First-principles data

1. underdense amorphous InGaZnO$_4$ of density 4.75 g/cm³, O atom (bonded to 4 Zn; 3.74 Å from the defect) at an O vacancy (charge +2; the missing O was bonded to 1 In and 3 Zn; nearest metals In at 2.0 Å, Zn at 2.0 Å, Zn at 2.3 Å, Zn at 3.1 Å and Zn at 3.2 Å): LAK on r2SCAN geometries (remark: such values missed their lab check; a learned potential made the glass) quadrupole coupling C_Q of ¹⁷O -2.00 MHz